First-principles data

formula	space group	case	method	computed electronic gap between occupied and empty levels [eV]
zinc-blende indium antimonide	F-43m	Vac_Sb^×, 32-atom host supercell	DFT-PBE	0.000
molybdenum sulfide selenide	P-3m1	As_S (site 2 of 2), 1 of 12 replaced	r2SCAN+D3(BJ)	0.000
KHgAs	P63/mmc	Sn substituting for As, 25% Sn	LAK	0.000
Ge4S7Se	P3m1	-	PBE+D3(BJ)	0.000